DFT results

Within GGA-PBE, a (100) slab of monoclinic Nb2W2Mo [C2/m] (19.7 Å thick film) is found to have a N(E) within ~0.2 eV of EF of 0.682 states/eV per atom.
A (11-20) slab of rhombohedral ZrTiGe2 [R-3m] (5.7 Å thick film) was studied in GGA-PBE, where its N(E) within ~0.2 eV of EF equals 0.790 states/eV per atom.